- reaction Hf(N(CH3)2)2CpN* → Hf(N(CH3)2)2(Cp)* + N* on Hf/N-terminated HfN(100): harmonic transition-state theory on optB88-vdW//rev-vdW-DF2 (remark: the same calculation in rev-vdW-DF2 missed its lab check on barriers; a lower minimum than the products' lies just after the saddle; only an estimate, as no saddle converged) lg(k$_{rev}$/s⁻¹) at 300 °C, site-normalised, unit coverages 9.7
- the reaction Ru(acac)3* → Ru(CH3C(O)CHC(CH2)O)(acac)2* + H* on Ru(0001) precovered with 15.7 Si per nm², 1.59 nm² cell, acac: acetylacetonate: harmonic transition-state theory on RPBE//rev-vdW-DF2 (remark: the search may have missed a lower arrangement of the layer) lg(k$_{rev}$/s⁻¹) at 300 °C, site-normalised, unit coverages 5.0, log10 of the reactive uptake coefficient per gas-surface collision at T = 300 °C -20.9
- the reaction H2* → 2 H* on Rh(111) precovered with 2.5 Me-amd per nm², 1.57 nm² cell, Me-amd: N,N'-dimethylacetamidinate: harmonic transition-state theory on rev-vdW-DF2 (remark: this method missed its lab check on clean surfaces' barriers) lg(k$_{rev}$/s⁻¹) at 300 °C, site-normalised, unit coverages 7.6, log10(reaction probability per collision from the gas) at 300 °C, site blocking by the layer ignored 0.0
- surface reaction CH$_2$N* → HCN* + H* on CsCl-type RuSi (110), Ru/Si-terminated, carrying 14.4 Si per nm² beforehand, A = 0.97 nm²: harmonic transition-state theory on optB88-vdW//rev-vdW-DF2 (remark: the same calculation in rev-vdW-DF2 missed its lab check on clean surfaces' barriers; the surface itself rearranges) lg(k$_{rev}$/s⁻¹) at 300 °C, site-normalised, unit coverages 3.1
- elementary step SiH$_3$F* → SiH$_2$F* + H* at the Co/Si-terminated (110) surface of CoSi$_2$: harmonic transition-state theory on r²SCAN+rVV10//rev-vdW-DF2 (remark: the same calculation in rev-vdW-DF2 missed its lab check on barriers; it probably has a faster way to split; a reactant or product has no intact minimum) lg(k$_{rev}$/s⁻¹) at 300 °C, site-normalised, unit coverages -1.0
- reaction AlCpCl2* → AlCl2* + (Cp)* on Al-terminated NiAl(100): harmonic transition-state theory on rev-vdW-DF2 (remark: this method missed its lab check on barriers) lg(k$_{rev}$/s⁻¹) at 300 °C, site-normalised, unit coverages 8.2, log10 of the reactive uptake coefficient per gas-surface collision at T = 300 °C 0.0
- reaction AlH2(hfac)* → AlH2* + hfac* on Al/Cu-terminated θ-CuAl2(101), hfac: hexafluoroacetylacetonate: harmonic transition-state theory on optB88-vdW//rev-vdW-DF2 (remark: the same calculation in rev-vdW-DF2 missed its lab check on barriers; the surface itself rearranges; the saddle has no imaginary mode on a rigid slab; the barrier may be too low, as DFT didn't follow the whole path; DFT didn't follow the whole path) lg(k$_{rev}$/s⁻¹) at 300 °C, site-normalised, unit coverages 7.3
- reaction AlH(Cp)* → AlH* + (Cp)* on Al/Ru-terminated RuAl(110): harmonic transition-state theory on RPBE//rev-vdW-DF2 lg(k$_{rev}$/s⁻¹) at 300 °C, site-normalised, unit coverages 9.2